formula, space group, theory, remark, result
β-AuCd, -, PBE, without LO-TO splitting, highest-frequency Γ mode without LO–TO splitting 109 1/cm
Mg₃ZnO₄, Pm3̄m, rigid-ion Morse (force field), without LO-TO splitting, highest-frequency Γ mode without LO–TO splitting 654 1/cm
Ru3Fe3S8, R-3m, MACE-MPA-0 (machine-learned potential), -, heat of formation -0.30 eV/atom
Pt₄Ni₄GeSi₇, Pm, LDA, -, "near-Fermi-level density of states (DOS, window half-width ≈ 0.4 eV) 0.322 states/eV per atom"